Computed values

With GW (G₀W₀@LDA), we obtain for wurtzite BN a computed band gap of 7.06 eV. In experiments on BN (hexagonal, P63/mmc), the band gap is 6.4 eV (approximate).
Calculations on B$_6$N$_5$P (space group P-62m, #189) with DFT-LDA yield a computed band gap of 0.95 eV.
With HSE06@PBE, we obtain for SiGeC$_{14}$ (space group Imm2, #44) (+1.5% biaxial strain in the (100) plane, other dimensions held) a computed band gap of 2.26 eV.
With HSE06 hybrid DFT, we obtain for Y$_3$Sc$_2$GaN$_6$ (space group P3m1, #156) a computed band gap of 1.23 eV.
Calculations on MgZnO$_2$ (space group Pmn2$_1$, #31) with SCAN yield a computed band gap of 2.13 eV. In the lab, Mg0.5Zn0.5O (alloy) shows a band gap of 4.5 eV (film, metastable solid solution).
Calculations on zinc-blende CdSe (+1.5% biaxial strain in the (111) plane, other dimensions held) with DFT (PBEsol) yield a computed band gap of 0.38 eV. As measured, unstrained CdSe (zincblende, F-43m) has a band gap of 1.7 eV (300 K).
Calculations on ScInN$_2$ (space group P4/mmm, #123) (-1% uniaxial strain along [001]) with GW (G₀W₀@PBE) yield a computed band gap of 1.40 eV.
With revPBE, we obtain for InAlN$_2$ (space group R-3m, #166) a computed band gap of 1.60 eV. As measured, Al0.5In0.5N (alloy, wurtzite, P63mc) has an optical gap of 2.56 eV (film, sputtered on sapphire, degenerate n-type 10^20-10^21 cm-3, Burstein-Moss shifted).